Calculated properties

Formula	Symmetry	Method	Formation energy from the elements [eV/atom]
Pd$_{13}$Se$_2$	#2	DFT (r2SCAN)	-0.08
Cs2InBr5	Pnma	r2SCAN+rVV10	-1.59
Mg2CdZnSe4	I-42m	DFT (r2SCAN)	-1.13
FeCo4	I4/m	DFT (r2SCAN)	-0.08
Zn$_4$SeS$_3$	#215	r2SCAN+rVV10	-0.93
Cu$_3$NbTe$_2$Se$_2$	#35	DFT (r2SCAN)	-0.48
L21 Au$_2$HfIn	-	DFT (PBEsol)	-0.43
Ti$_{11}$O$_{18}$	#1	DFT (r2SCAN)	-3.20